Calculated properties

We ran PBE+D3(BJ) on CuPt-ordered Ga0.5Al0.5As (11-20) (d_slab = 4.1 Å) (remark: doubtful: it includes the strain energy of another functional's geometry) and found that its γ_surf is 0.72 J m⁻².
When the (11-20) surface of WMo2N3 (P-6m2) (7.1 Å film) is calculated with DFT (PBEsol), the γ_surf is 2.27 J m⁻².
When rocksalt TiN (001) (Fm-3m) (d_slab = 6.3 Å) is calculated with DFT (PBE) (remark: doubtful: it includes the strain energy of another functional's geometry), the γ_surf is 1.27 J m⁻².
We ran DFT (PBE) on Ba3In2O6 (101) (I4/mmm) (d_slab = 12.3 Å) (remark: doubtful: it includes the strain energy of another functional's geometry) and found that its γ_surf is 0.65 J m⁻².
When LiFeP (100) (P4/nmm) (d_slab = 9.1 Å) is calculated with DFT (PBEsol) (remark: doubtful), the γ_surf is 1.85 J m⁻².
When the (101) surface of Zr2Si (I4/mcm) (8.2 Å film) is calculated with RPBE (remark: doubtful: it includes the strain energy of another functional's geometry), the γ_surf is 1.94 J m⁻².
When Bi2O2Se (101) (I4/mmm) (d_slab = 7.4 Å) is calculated with DFT-LDA, the γ_surf is 0.71 J m⁻².
When HfTiVN3 (010) (Imm2) (d_slab = 8.7 Å) is calculated with DFT (PBE), the γ_surf is 1.26 J m⁻².
We ran DFT (PBE) on 2H-AlN (10-10) (d_slab = 10.8 Å) and found that its γ_surf is 2.13 J m⁻².
When the (100) surface of SrCaTi2O6 (I-42m) (5.4 Å film) is calculated with PET-OMAD-S+D3(BJ) (machine-learned potential), the γ_surf is 1.39 J m⁻².
We ran PET-OMAD-S (machine-learned potential) on ordered Sn0.5Si2.5C (010) (Cm) (d_slab = 3.6 Å) and found that its γ_surf is 1.02 J m⁻².
We ran DFT (PBE) on B1 AgCl (001) (d_slab = 11.2 Å) and found that its γ_surf is 0.12 J m⁻².
We ran WC on the (010) surface of SnPbSTe (Cm) (4.4 Å film) (remark: doubtful: it includes the strain energy of another functional's geometry) and found that its γ_surf is 0.23 J m⁻².
When the (111) surface of antifluorite Rb2S (Fm-3m) (13.6 Å film) is calculated with DFT (PBE), the γ_surf is 0.15 J m⁻².
When rocksalt VC (001) (Fm-3m) (d_slab = 10.3 Å) is calculated with PET-OMat-S (machine-learned potential), the γ_surf is 1.01 J m⁻². Measurements on VC (Fm-3m) find a mean surface energy of 1.35 J/m².
When ordered Mg0.25Zn0.75S (11-20) (P3m1) (d_slab = 5.7 Å) is calculated with RPBE (remark: doubtful: it includes the strain energy of another functional's geometry), the γ_surf is 0.38 J m⁻².
We ran CHGNet 0.3.0 (machine-learned potential) on K2TlIn (110) (F-43m) (d_slab = 8.7 Å) and found that its γ_surf is 0.10 J m⁻².
When the (001) face of ruthenarsenite (RuAs) (d_slab = 12.7 Å) is calculated with DFT (PBEsol), the γ_surf is 1.69 J m⁻².
We ran PET-OMat-S (machine-learned potential) on ordered Mg0.5Zn0.5 (100) (Pmmn) (d_slab = 9.3 Å) and found that its γ_surf is 0.61 J m⁻².
We ran PW91 on fluorite-type PtAl2 (111) (Fm-3m) (d_slab = 10.2 Å) (remark: doubtful: it includes the strain energy of another functional's geometry) and found that its γ_surf is 1.16 J m⁻².
When β-Si3N4 (0001) (d_slab = 7.3 Å) is calculated with DFT (PBE), the γ_surf is 2.69 J m⁻². Experiment gives Si3N4 (phase not stated) a mean surface energy of 1.8 J/m² (clean powder).
When HfSi (10-10) (P6_3/mmc) (d_slab = 12.9 Å) is calculated with PET-OMat-S (machine-learned potential), the γ_surf is 1.29 J m⁻².
We ran DFT-LDA on the (0001) surface of W3Mn (R-3m) (4.5 Å film) and found that its γ_surf is 3.58 J m⁻².
When ordered In0.4Ga0.6P (11-20) (R3m) (d_slab = 4.0 Å) is calculated with DFT-LDA (remark: doubtful: it includes the strain energy of another functional's geometry), the γ_surf is 0.71 J m⁻².